First-principles data

Au migration by the vacancy mechanism in ZrB2 in P6/mmm (on Zr's site, paired with a vacancy of Zr) was studied in RPBE on r2SCAN geometries (remark: not checked against measurements; may not be converged with the cell's size), where its E$_b$(solute–vacancy), with E$_b$ > 0 for attraction equals 0.58 eV. Mg migration by the vacancy mechanism in Ru2Al3 in I4/mmm (on Al's site, paired with a vacancy of Al) was studied in optB86b-vdW on r2SCAN geometries (remark: not checked against measurements), where its E$_b$(solute–vacancy), with E$_b$ > 0 for attraction equals 0.12 eV.